Calculated properties

transition-state theory on r2SCAN+rVV10 (no better than guessing on published processes) gives the initial uptake of MoCl5 after the inhibitor methanesulfonic acid (100 Pa; a full layer wherever it stays) on adsorbate-free Mo(110) against non-crystalline Si3N4 with 4.3 NH2 and 4.3 NH per square nanometre (precursor at 10 Pa) (remark: this method missed its lab check on sticking probabilities; first steps on ideal surfaces, not a film's selectivity; one patch of a glass that a learned potential made; the limits are for a further step that takes 1 s or no time; the slab has a lower form; this approach missed its lab check on selectivity; uptake on Mo(110) is rough; uptake on Si3N4 is rough) a lower limit of log10 of the uptake rate on Mo(110) over that on Si3N4 (250 °C) of 5.8, a lower limit of log10 of the uptake rate on Mo(110) over that on Si3N4 (400 °C) of 1.8, a lower limit of log10 of the uptake rate on Mo(110) over that on Si3N4 (550 °C) of -0.7, a upper limit of log10 of the uptake rate on Mo(110) over that on Si3N4 (250 °C) of 18.9, a upper limit of log10 of the uptake rate on Mo(110) over that on Si3N4 (400 °C) of 13.4 and a upper limit of log10 of the uptake rate on Mo(110) over that on Si3N4 (550 °C) of 11.2.